Computed values

Formula, Space group, Functional, Bulk modulus K [GPa], experiment
Al4N2SbP, No. 6, MACE-MPA-0 (machine-learned potential), 109, -
AuK2RbO, No. 123, PW91, 18, -
GdInN2, R-3m, PET-OMat-S (machine-learned potential), 139, -
NbTaP2, No. 8, PET-OMat-S (machine-learned potential), 198, -
SnZrTiSiO8, No. 2, MACE-MPA-0 (machine-learned potential), 209, -
InBNSb, P3m1, PET-OMAD-S (machine-learned potential), 96, -
MoSeTe, No. 51, PET-OMAD-S+D3(BJ) (machine-learned potential), 68, -
Cd5SSe2Te2, No. 160, Stillinger-Weber (force field), 49, -
Y4P3S, No. 221, SevenNet-0 (machine-learned potential), 92, -
W2MoGe2Si4, Imm2, SevenNet-l3i5 (machine-learned potential), 218, -
VGaO3, R32, PET-OMat-S (machine-learned potential), 195, -
AlW2N, No. 194, PET-MAD-S 1.6 (machine-learned potential), 259, -
BiRu3Hf3P2, No. 174, PET-OMat-S (machine-learned potential), 161, -
AlGa10SbP12, No. 1, PET-OMAD-S (machine-learned potential), 73, -
In6P4SbAs, C222, GFN1-xTB (tight binding), 61, -
TaHfSi, No. 62, PET-MAD-S 1.6 (machine-learned potential), 150, -
wurtzite SiGe, -, GFN1-xTB (tight binding), 76, -
In, No. 229, DFT-PBE, 34, In (I4/mmm): bulk modulus 39.1 GPa (piston-cylinder compression)
TiSiO4, P2, rigid-ion Morse (force field), 18, -
TiSiN2O, No. 4, DFT (LDA), 104, -
BiTaK2O6, No. 225, SevenNet-l3i5 (machine-learned potential), 126, -
Ni4Pt4Ge3Si5, No. 6, MACE-MPA-0 (machine-learned potential), 152, -
CrMgK2F6, No. 139, PET-OMat-S (machine-learned potential), 58, -
Sc2Ta2AlGa3Si4, C2, PET-OMAD-S (machine-learned potential), 122, -